Simulation summary

Calculations on a Zn atom (with a share of the trapped electrons; neighbours O at 2.13, 2.15, 2.17 and 2.18 Å; nearest metal In at 2.64 Å; 2.59 Å from the defect) at interstitial H (charge -1; as a hydroxyl; nearest metals Ga at 2.5 Å, Ga at 2.6 Å, Zn at 2.6 Å, Ga at 2.8 Å and Zn at 2.9 Å) in a-InGaZnO4 (cooling rate 270 K/ps) with DFT (r2SCAN) (remark: such values missed their lab check; a learned potential made the glass; it may ionize in a larger cell; metals trap two of the electrons, and in HSE06 such forms are almost never as stable as charge +1) yield a quadrupole coupling C_Q of ⁶⁷Zn of 16.2 MHz and a field-gradient asymmetry η of 0.55.
Calculations on cyclo[CH(SiH3)CHCHCHCH] adsorbed on Si-terminated C49-TiSi2(021) (axes a < c < b) with rev-vdW-DF2 yield a longest C-C bond length within the adsorbate of 1.57 Å.
With r2SCAN+rVV10, we obtain for the etch step H2O2(g) → H2O (near the surface, with no covalent bond to it) + O (on its neighbour Si and the site's own Si), with the surface's Si-Si (the named bond) parted (the first reaction of H2O2 near the Si-Si back bond of (*Si)2Si(OH)2; once the site has reacted with 1 H2O) on Si(100)-(2×1), with one H on each dimer atom (1.18 nm² cell) (remark: this method missed its lab check on barriers; another bond may react more easily) an activation barrier (from the adsorbed state) of 0.68 eV, a transition-state energy (relative to the separated reactants) of 0.08 eV and a reverse barrier of 5.88 eV.
Calculations on a (111)-oriented surface of orthorhombic scandium monosilicide (ScSi) (space group Cmcm, no. 63) (outer planes as cut: Si/Si/Sc/Sc at depths of 0.0/1.7/1.9/2.5 Å, axes: 4.0 × 9.9 × 3.7 Å) with r2SCAN+rVV10//rev-vdW-DF2 (remark: not checked against measurements) yield a surface energy (at mid-range chemical potentials) of 2.50 J/m².
Calculations on LaPdIn2 (space group Cmcm) (r2SCAN structure, axes a < c < b) with hybrid DFT (HSE06) yield a mean Fermi velocity of 4.50 ×10⁵ m/s.
With r2SCAN-D4//ωB97X-D3(BJ), we obtain for dissociative ionization of gas-phase TaBr2 by electron impact to give TaBr⁺ + Br + 2e⁻ (remark: not checked against measurements; a ground state's spin is unsure) a thermochemical threshold energy at 0 K of 11.87 eV.
With DFT (r2SCAN), we obtain for zincblende AlN with 16.7% Gd cation substitution (stress-free, one quasi-random Al40Gd8N48 cell) (remark: not checked against measurements) an energy relative to the wurtzite phase of 73.9 meV per formula unit.
Calculations on the gas-phase dissociative ionization e⁻ + WClBr → WCl⁺ + Br + 2 e⁻ with ωB97M-V//ωB97X-D3(BJ) (remark: not checked against measurements; a ground state's spin is unsure) yield a thermochemical threshold energy at 0 K of 11.76 eV.
With HSE06 (relaxed in HSE06), we obtain for Cl_O in a-Ga2O3 (at an O site originally bonded to Ga at 1.79 Å, Ga at 1.86 Å, Ga at 1.98 Å, Fermi level at the conduction band minimum, against ½Cl2 and ½O2) (remark: a learned potential made the glass; not checked against measurements; one site in one model) a formation energy (charge +1) of 3.72 eV.
With r2SCAN+rVV10 + transition-state theory with a kT/h prefactor, we obtain for an N dangling bond with three Ga back bonds close to the interface of Al2O3 on (0001) GaN (1.1 Å into the GaN from interface 2, the N face, (000-1), of GaN against Al2O3, total charge 0, reaction: among the atoms of N• + H2, a step that breaks N-H and forms N-H) (remark: one path at one site in one model; a more direct path may be much lower; not checked against measurements) a log10 of the zero-point-corrected forward rate per second (at 125 °C) of 6.1, a log10 of the zero-point-corrected forward rate per second (at 400 °C) of 9.1, a log10 of the zero-point-corrected reverse rate per second (at 125 °C) of 6.1 and a log10 of the zero-point-corrected reverse rate per second (at 400 °C) of 9.1.
With PBE0-D3(BJ), we obtain for the gas-phase reaction GeMe3(OtBu) → GeMe3(OH) + Me2C=CH2 a magnitude of the transition state's imaginary frequency of 1733 cm-1, a C-H distance in the transition state (breaking bond) of 1.325 Å, a O-C distance in the transition state (breaking bond) of 2.010 Å and a O-H distance in the transition state (forming bond) of 1.303 Å.
Calculations on zb-GaN:Zn,Nb with Zn on 8.33% and Nb on 4.17% of cation sites (stress-free, one quasi-random Ga42Zn4Nb2N48 cell) with DFT-PBEsol (remark: not checked against measurements) yield an energy relative to the wurtzite phase of 44.6 meV per formula unit.
With ωB97M-V//ωB97X-D3(BJ), we obtain for the gas-phase dissociation Fe(CO)3(CNMe)⁻ → Fe(CO)3 + CNMe⁻ (as loosely held pieces) (CNMe: methyl isocyanide) (remark: not checked against measurements) a dissociation energy at 0 K of 3.08 eV.
With LC-ωPBE-D3(BJ)/SMD//B3LYP-D4 with no outer waters, we obtain for the aqueous conversion of [Si(C2H3NO2)(OH)3]⁻ (trigonal bipyramidal, singlet, ligand bound by 1 O on N and 1 carbonyl O) to [Si(C2H4NO2)(OH)4]⁻ (trigonal bipyramidal, singlet, ligand bound by 1 O on N, protonated at amide N) (balanced by liquid water; ligand, in any protonation state: acetohydroxamate) (remark: not checked against measurements) a standard Gibbs energy change at 25 °C of 18.0 kJ/mol.
With a collision-limit estimate on CCSD(T)//PBE0-D3(BJ), we obtain for the gas-phase reaction LuBr3 → LuBr2 + Br (remark: not checked against measurements) a log10 of an upper bound on the high-pressure rate constant in s⁻¹ (200 °C) of -31.4, a log10 of an upper bound on the high-pressure rate constant in s⁻¹ (300 °C) of -22.9 and a log10 of an upper bound on the high-pressure rate constant in s⁻¹ (400 °C) of -16.9.
Calculations on gaseous Te(SiH3)2 (name: bis(silyl)tellurium) with binary-encounter-Bethe (BEB) theory on Hartree-Fock orbitals with an ωB97M-V threshold (remark: not checked against measurements) yield a peak total electron-impact ionization cross section of 14.1 Å² and an electron energy at the peak of the ionization cross section of 56 eV.
Calculations on a C atom (bonded to O and S) of gaseous carbonyl sulfide (COS) (isolated molecule) with r2SCAN+rVV10 yield a bond length C-O of 1.16 Å and a bond length C-S of 1.56 Å.
With ωB97X-D3(BJ), we obtain for the gas-phase protolysis TiBr4 + CH3OH → Ti(CH3O)Br3 + HBr a Ti-O distance (new bond in the first product) of 1.71 Å, a Ti-O Mayer bond order (new bond in the first product) of 1.18, a Hirshfeld charge on the Ti in the first product of 0.40 e, a H-Br distance (new bond in the second product) of 1.42 Å and a H-Br Mayer bond order (new bond in the second product) of 0.99.
Calculations on the gas-phase reaction ZnCl(OEt) → ZnCl(OH) + C2H4 with transition-state theory on ωB97M-V//PBE0-D3(BJ) (remark: not checked against measurements) yield a log10 of the high-pressure rate constant in s⁻¹ (200 °C) of -14.8, a log10 of the high-pressure rate constant in s⁻¹ (300 °C) of -9.8 and a log10 of the high-pressure rate constant in s⁻¹ (400 °C) of -6.4.
With scalar-relativistic ωB97M-V, we obtain for an isolated pair of neutral B and Ti atoms (lowest electronic state found, head-on collision, by centre-of-mass energy) (remark: not checked against measurements) a distance of closest approach (at 1 eV) of 1.397 Å, a distance of closest approach (at 3 eV) of 1.289 Å, a distance of closest approach (at 10 eV) of 1.106 Å, a distance of closest approach (at 30 eV) of 0.913 Å, a distance of closest approach (at 100 eV) of 0.699 Å and a distance of closest approach (at 300 eV) of 0.4959 Å.
With r2SCAN+rVV10, we obtain for a Si atom (bonded to 4 O, and to Mo of the surface) of intact adsorbed Si(OEt)4 on Mo(110) (clean surface) (coverage 0.89 per nm²) (remark: partly dissociated, with a bond stretched by over 18%) a shortest bond length Si-O of 1.66 Å, a longest bond length Si-O of 1.94 Å, a bond length Si-Mo (to the surface) of 2.58 Å and a height above the adsorbate-free surface's top heavy atom of 2.2 Å.
Calculations on the gas-phase reaction BMe2Br → BMeBr + Me with r2SCAN-D4//PBE0-D3(BJ) (remark: not checked against measurements) yield a bond dissociation enthalpy at 298 K of 404.9 kJ/mol.
With DFT-PBEsol, we obtain for a substitutional P impurity in ruthenium (Ru) (remark: this method missed its lab check) a lowest principal value of the elastic dipole (positive if it expands the crystal) of -3.2 eV, a middle principal value of the elastic dipole (positive if it expands the crystal) of -3.2 eV and a highest principal value of the elastic dipole (positive if it expands the crystal) of -2.9 eV.
Calculations on the aqueous cleavage of the Si-Sn bond of Si(OH)3-SnH3 (a cluster model of SiGeSn) by HF (3 further explicit waters, etchant at 1 mol/L, associative path) with PBE0-D3(BJ)/SMD//B3LYP-D4 (remark: this method missed its lab check; the change with temperature is unreliable) yield a log10 of the Eyring rate per bond in s⁻¹ (80 °C, 1 mol/L of etchant) of 3.2.
Calculations on aqueous [WO2Cl2(OH)(H2O)]⁻ (distorted octahedral, singlet) with B3LYP-D4/C-PCM with no outer waters yield a O-H bond length of the most positive H of 0.972 Å, a zero-point energy of 121.1 kJ/mol and a coordination number of W of 6.
With PBE0-D3(BJ), we obtain for the gas-phase reaction Ba(NEtMe)2 → Ba(NHMe)(NEtMe) + C2H4 (remark: not checked against measurements) a reaction enthalpy at 298 K of 97.7 kJ/mol and a reaction entropy at 298 K and 1 bar of 170 J/(mol K).
Calculations on CO adlayer on the Ni-terminated δ-Ni2Si(100) surface (lattice parameters b < a < c) (1.05 nm² cell) with rev-vdW-DF2 yield a work function (11.5 per nm²) of 5.70 eV and a mean Bader charge per adsorbate (11.5 per nm²) of -0.20 e.
With rev-vdW-DF2, we obtain for Ni substituting for one Cu atom in the first layer of the Cu(110) surface (remark: this method missed its lab check on pure metals) a substitution energy (Ni taken from ferromagnetic solid Ni, Cu returned to solid Cu) of 0.43 eV and a segregation energy (from the like site 3.7 Å deep, negative if this site is favored) of 0.48 eV.
With DFT (r2SCAN), we obtain for an O atom (bonded to 1 In, 1 Ga and 1 Zn; 3.79 Å from the defect) at interstitial H (charge -1; as H on metal; nearest metals Ga at 1.7 Å, Zn at 2.0 Å, Zn at 2.4 Å, Zn at 2.8 Å and Zn at 3.2 Å) in a-In–Ga–Zn–O with cation ratio In:Ga:Zn = 2:1:3 (remark: such values missed their lab check; a learned potential made the glass; usually not the lowest form at this charge; the sign means little, as η is near 1) a quadrupole coupling C_Q of ¹⁷O of -3.55 MHz and a field-gradient asymmetry η of 0.97.
With DFT (r2SCAN), we obtain for the (111) surface of TaC (space group Fm-3m) (15.5 Å slab, relaxed in the 1×1 cell, cut between atomic planes 1.29 Å apart, with C outermost on one side and Ta on the other, on the side cut with Ta outermost, for the outermost Ta atom) an outward displacement from the bulk site of -0.10 Å, a lateral displacement from the bulk site of 0.00 Å, a Bader charge of 1.06 e and a shortest Ta-C distance of 2.14 Å.
Calculations on an O atom (bonded to 2 Ga and 1 Zn; to 1 In and 2 Zn without the defect; 3.52 Å from the defect) at interstitial H (charge -1; as a hydroxyl; nearest metals Ga at 2.3 Å, In at 2.4 Å, Ga at 2.6 Å, Zn at 2.6 Å and In at 2.6 Å) in a-In–Ga–Zn–O with cation ratio In:Ga:Zn = 1:2:1 with DFT (r2SCAN) (remark: not checked against measurements; a learned potential made the glass; metals trap two of the electrons, and in HSE06 such forms are almost never as stable as charge +1; includes a lasting rearrangement of the glass; without the cell's charged background, about 0.2 eV higher per unit of positive charge; with the core hole its sign may differ) yield an initial-state O 1s binding-energy shift (relative to its element's mean in the defect-free film) of 0.19 eV and an initial-state O 1s binding-energy shift (relative to the same atom without the defect) of 0.56 eV.
Calculations on the surface reaction O2(ad) → 2 O(ad) on Ir(111) with coadsorbed CH2CHCH2 (2.9 nm⁻²) (1.03 nm² cell) with rev-vdW-DF2 (remark: not checked against measurements) yield a reaction energy (each species adsorbed separately) of -2.34 eV.